crystal  space group  theory  heat of formation [eV atom⁻¹]
trigonal AlSe2  P-3m1  r2SCAN+rVV10  -0.61